Within HSE12s, tetragonal CdSn4Se5 [I4/mmm] (remark: doubtful) is found to have a calculated band gap of 0.25 eV.

trigonal LaYSn2Sb2O12 [P31m] (+1.5% equibiaxial strain in (0001)) was studied in r²SCAN0, where its calculated band gap equals 4.36 eV.

Within HSE03, hexagonal Nb3GaC2 [P6_3/mmc] is found to have a calculated band gap of 0.00 eV.

CGe13Si2 [P3m1] (+2% biaxial strain in the (0001) plane, other dimensions held) was studied in rMS-RPBEl, where its calculated band gap equals 0.00 eV.

Cd3HgS4 [R3m] was studied in TM, where its calculated band gap equals 0.63 eV.

Al2PAs [R3m] (-0.8% biaxial strain in the (10-10) plane) was studied in mBEEF, where its calculated band gap equals 1.88 eV.

Within DFT-PBEsol, orthorhombic Y4NiGa3 [Imm2] is found to have a calculated band gap of 0.00 eV.

monoclinic Ti2Ni2SiGe [P2_1/m] (under 8 GPa pressure) was studied in DFT-HSE06, where its calculated band gap equals 0.00 eV.

rhombohedral ZnSc2SnO6 [R3] (in the ZnIn2SnO6 lattice) was studied in DD-r²SCANH, where its calculated band gap equals 5.43 eV.

YSiGe [P63/mmc] was studied in DFT-PBEsol, where its calculated band gap equals 0.00 eV.

orthorhombic RuCoNi2 [Imm2] was studied in MVS, where its calculated band gap equals 0.00 eV.

triclinic C10H14N4NiO10 [P-1] (under 6 GPa pressure) was studied in DFT-HSE06, where its calculated band gap equals 3.66 eV.

tetragonal Co4Ni4N [I4/mmm] (uniaxial strain ∥ [001]: +3.6%, transverse dimensions constant) was studied in DFT-PBEsol, where its calculated band gap equals 0.00 eV.

Within DFT-HSE06, Mg2SnSiN4 [I-4] (-4.5% biaxial strain in the (001) plane, other dimensions held) is found to have a calculated band gap of 4.07 eV.

monoclinic PdSiSe3 [C2/m] (-1% [100] uniaxial strain) was studied in GW (G0W0 from r²SCAN), where its calculated band gap equals 1.98 eV.

Within DFT-HSE06, monoclinic In5GaN2As4 [Cm] (-3% biaxial (010) strain at constant perpendicular cell length) is found to have a calculated band gap of 0.00 eV.

tetragonal IrRhSn4 [P4/mmm] was studied in DFT-HSE06, where its calculated band gap equals 0.00 eV.

tetragonal AgMn2GaTe4 [I-42m] (in the AgCd2GaTe4 lattice) was studied in DFT-PBEsol, where its calculated band gap equals 0.00 eV.

rhombohedral CaZnCdWO6 [R3] was studied in DFT-HSE06, where its calculated band gap equals 4.39 eV.

orthorhombic Rb2PdPtO4 [Amm2] (+1.2% equibiaxial strain in (100)) was studied in DFT-PBEsol, where its calculated band gap equals 0.00 eV.

BaNbS3 [Pm-3m] (+1.5% biaxial strain in the (001) plane, other dimensions held) was studied in DFT-HSE06, where its calculated band gap equals 0.00 eV.

tetragonal MoCo2Ni [I4/mmm] was studied in DFT-PBEsol, where its calculated band gap equals 0.00 eV.

hexagonal SrNiO3 [P6_3/mmc] (under 6 GPa pressure) was studied in DFT-HSE06, where its calculated band gap equals 3.03 eV.

Within r²SCAN0, monoclinic TiSeS4 [P2/m] (-1.2% equibiaxial strain in (100)) is found to have a calculated band gap of 1.64 eV.

tetragonal Zr2CoPtCu2Sn2 [P-4m2] was studied in HISS, where its calculated band gap equals 0.00 eV.

Within PBEsol+SOC, Co2Pt7 [P-31m] is found to have a calculated band gap of 0.00 eV.

Within PBE0, trigonal ZnHgSeTe [P3m1] is found to have a calculated band gap of 0.77 eV.

monoclinic C8H12 [C2/c] (under 4 GPa pressure) was studied in HISS, where its calculated band gap equals 7.93 eV.

Within DFT (LDA), MgAuSb [F-43m] (+2% biaxial strain in the (001) plane) is found to have a calculated band gap of 0.00 eV.

Within MS-PBEl, orthorhombic Ti5Ni3Pd3Al [Imm2] (under 6 GPa pressure) is found to have a calculated band gap of 0.00 eV.

monoclinic HfS3 [P2_1/m] was studied in TASK, where its calculated band gap equals 1.91 eV. Measurements on it find an optical gap of 1.95 eV (ZrSe3 type, diffuse reflectance spectroscopy).

orthorhombic InGa3PSb3 [Amm2] (+1.5% equibiaxial strain in (100)) was studied in PBE0, where its calculated band gap equals 1.03 eV.